Computed values

Within HSE06 on r2SCAN geometries, a Ga atom (bonded to 5 O; 3.06 Å from the defect) at an O vacancy holding two H (charge 0; as two H on metals; the missing O was bonded to 2 In, 1 Ga and 1 Zn; nearest metals Ga at 1.8 Å, In at 2.2 Å, In at 2.3 Å, Zn at 2.3 Å and In at 3.6 Å) in a-InGaZnO4 (cooling rate 270 K/ps) (remark: such values missed their lab check; a learned potential made the glass; the sign means little, as η is near 1) is found to have a ⁷¹Ga NMR quadrupolar coupling parameter C_Q of 11.8 MHz.